First-principles data

## CdZn3S3Te (space group Cm), +3% uniaxial strain along [100]
HSE06 results
atomic volume: 23.7 Å3/atom

## monoclinic ZrSn3S6Se2 (space group C2/m, no. 12)
PBEsol results
atomic volume: 23.9 Å3/atom

## orthorhombic intermetallic V5Al (space group Cmmm, no. 65)
PBEsol results
atomic volume: 13.3 Å3/atom

## rhombohedral magnesium mercury sulfide (MgHgS2) (space group R-3m, no. 166), ε_biax = +1% in the (0001) plane
r2SCAN+D3(BJ) results
atomic volume: 24.0 Å3/atom